Computed values

6-atom Nb cluster on β-Si3N4(10-10) with 4.5 NH2 and 4.5 NH per nm², minimum-energy configuration found, non-reacted with the surface by HSE06+D3(BJ)//r²SCAN+rVV10 (remark: the same calculation in r2SCAN+rVV10 missed its lab check; rests on an intact structure that is metastable against reacting with the surface) => binding energy per atom against isolated adatoms (positive if bound) 2.52 eV, binding energy per atom against free atoms (positive if bound) 4.33 eV, energy to split into adsorbed clusters of 4 and 2 atoms 4.62 eV
Re_6/ML-WS2 (ML = monolayer), minimum-energy configuration found, non-reacted with the surface by HSE06+D3(BJ)//r²SCAN+rVV10 (remark: the same calculation in r2SCAN+rVV10 missed its lab check; the intact adatom is only metastable) => binding energy per atom against isolated adatoms (positive if bound) 3.15 eV
6-atom Au nanocluster on W(110) with O occupying threefold hollows in a (2×1) superstructure at 50% of a monolayer, minimum-energy configuration found, non-reacted with the surface by RPBE (remark: the same calculation in r2SCAN+rVV10 missed its lab check; a larger cell may hold a lower, longer shape) => binding energy per atom against isolated adatoms (positive if bound) -0.07 eV, energy to detach one atom as an isolated adatom -0.25 eV, energy per atom relative to the bulk metal 0.15 eV, binding energy per atom against free atoms (positive if bound) 2.31 eV, energy to split into adsorbed clusters of 4 and 2 atoms -0.48 eV, energy to split into adsorbed clusters of 3 and 3 atoms -0.79 eV
a 3-atom Sn cluster on Ag(111), lowest form found, unreacted with the surface by r²SCAN+rVV10 (remark: this method missed its lab check) => binding energy per atom against isolated adatoms (positive if bound) 0.57 eV, energy to detach one atom as an isolated adatom 0.96 eV, binding energy per atom against free atoms (positive if bound) 3.53 eV
Sb5 cluster on Ir(111), minimum-energy configuration found, non-reacted with the surface by r²SCAN+rVV10 (remark: this method missed its lab check; the program warned about an electronic state) => binding energy per atom against isolated adatoms (positive if bound) -0.16 eV, energy to detach one atom as an isolated adatom -0.27 eV, binding energy per atom against free atoms (positive if bound) 4.65 eV, energy to split into adsorbed clusters of 3 and 2 atoms -0.48 eV
a 2-atom Ni cluster on 4H-SiC(0001), with one H on each top Si atom, lowest form found, including any reaction with the surface by DFT-PBEsol (remark: the same calculation in r2SCAN+rVV10 missed its lab check; it reacts with the surface, and a lower structure may well be missing) => binding energy per atom against isolated adatoms (positive if bound) 0.23 eV, energy per atom relative to the bulk metal 1.25 eV, binding energy per atom against free atoms (positive if bound) 4.21 eV
Cu_4 on bare Ge(100)-p(2×2) featuring buckled surface dimers, no passivation, minimum-energy configuration found, non-reacted with the surface by DFT-PBEsol (remark: the same calculation in r2SCAN+rVV10 missed its lab check; an atom lies within the surface; may include a change of the surface itself; includes the cost of raising sunken adatoms to the surface) => binding energy per atom against isolated adatoms (positive if bound) -0.25 eV
clean RuO2(110) surface with an adsorbed Ni_3 cluster, minimum-energy configuration found, non-reacted with the surface by r²SCAN+rVV10 (remark: this method missed its lab check; rests on an intact structure that is metastable against reacting with the surface; the slab's magnetism may be an artefact; a cluster changed between flat and heaped in this method) => binding energy per atom against isolated adatoms (positive if bound) 0.54 eV, energy to detach one atom as an isolated adatom 0.87 eV, energy per atom relative to the bulk metal 0.94 eV, binding energy per atom against free atoms (positive if bound) 3.91 eV